First-principles data

Crystal; Symmetry; Case; Theory; Result
ScInN2; C2/m; -1% biaxial strain in the (001) plane; PET-MAD-S 1.6 (machine-learned potential); "elastic strain energy 3.215 meV/atom; mean in-plane normal stress in the tension-positive convention -4.338 GPa"
Rb2VNbO6; Fm-3m; -; PET-OMAD-S (machine-learned potential); "polycrystalline longitudinal sound velocity 7.683 km s⁻¹; polycrystalline transverse sound velocity 4.549 km s⁻¹; Θ_D (elastic) 652.9 K"